First-principles data

According to r2SCAN, Hf2NbGe2 in P4/mbm has an electron occupation of the 5d subshell per hafnium atom of 3.1, an occupied Hf 5d band center relative to the Fermi level of -2.30 eV, an electron occupation of the 4d subshell per niobium atom of 4.3, an occupied Nb 4d band center relative to the Fermi level of -1.66 eV, an electron occupation of the 4s subshell per germanium atom of 1.2 and an occupied Ge 4s band center relative to the Fermi level of -9.48 eV.
At the r²SCAN+rVV10 level, Y6GeSb3Se2 in C2/m shows a DOS at EF of 0.19 per eV per atom.
At the r2SCAN level, Y4RhSe2S in P2/m shows a R at λ = 450 nm of 35 %, a R at λ = 550 nm of 33 %, a R at λ = 633 nm of 24 % and a R at λ = 650 nm of 23 %.
According to r²SCAN+rVV10, PaHSeI in R3m has an occupied Se 4p band center relative to the Fermi level of -3.19 eV, an electron occupation of the 5p subshell per iodine atom of 5.0 and an occupied I 5p band center relative to the Fermi level of -4.22 eV.